First-principles data

With PBEsol+SOC, we obtain for Ce2Se2BrCl [P-4m2] (-1% uniaxial deformation along [001]) a magnetic moment of 0.30 μB/atom.

Calculations on PbZnOTe [P63mc] with DFT-PBEsol yield a static relative permittivity of 26.9.